DFT results

We ran r2SCAN on Ti₃MnCo₂ (space group P4/mmm, #123) and found that its saturation magnetization is 0.17 T and its spin polarization at the Fermi level is 46 %.